First-principles data

* Hf₆NS (No. 148): r²SCAN second-order elastic constant C11 243 GPa, second-order elastic constant C12 89.5 GPa, second-order elastic constant C13 91.2 GPa, second-order elastic constant C33 213 GPa, second-order elastic constant C44 75.6 GPa, second-order elastic constant C14 -18.7 GPa
* ScMo₂Fe₉ (No. 166): r²SCAN ρλ product along the least favorable axis 17.9 ×10⁻¹⁶ Ω m², transport spin polarization Pt 25 %
* Nb₂GaN (No. 194): r²SCAN B0 212 GPa
* Sc2CoZnC (P4/mmm): r²SCAN density of states at the Fermi level 0.47 per eV per atom
* MoNi₆Pt (No. 69): r²SCAN B0 245 GPa
* IrSbS (No. 61): r²SCAN first-neighbor distance r(Ir–S) 2.43 Å, first-neighbor distance r(Sb–S) 2.52 Å
* Ti6WRh5 (Cmmm): r²SCAN real part ε1 of the complex permittivity for 633 nm light 5.6, imaginary permittivity ε″ at 633 nm 30
* CuNpSe₂ (No. 14), 237Np Mössbauer resonance: r²SCAN Np isomer shift relative to NpAl₂ 28 mm/s